DFT results

DFT-LDA gives a neutral Te vacancy (next to 2 Ga and 1 In) in InGaTe3 (P1) (30-atom cell, from the pure elements) (remark: doubtful: it includes the strain energy of another functional's geometry) a formation energy of 2.25 eV.
GGA-PBEsol predicts that a (100)-oriented tetragonal PuRu₂Si₂ surface (I4/mmm) (slab thickness = 4.1 Å) has a mean distance to the nearest neighbour of 2.476 Å, a distance between the film's outermost nuclei of 2.296 Å and a shortest distance between two atoms of 2.349 Å.
BEEF-vdW predicts that monoclinic Sb₂TeSe₂ (C2/m) has a shear modulus (Hill average) of 11.92 GPa, a Young's modulus (Hill average) of 28.44 GPa, a highest zone-centre vibration of the computed cell of 187.3 cm⁻¹, an energy of mixing from Sb2Te3 and Sb2Se3 in the R-3m structure of -8.785 meV/atom, a Poisson's ratio (Hill average) of 0.193 and a longitudinal speed of sound in a polycrystal of 2.372 km/s.
GGA-PBEsol gives a (100)-oriented orthorhombic CaPtH₄ surface (Immm) (slab thickness = 9.6 Å) an ionization potential of 4.98 eV.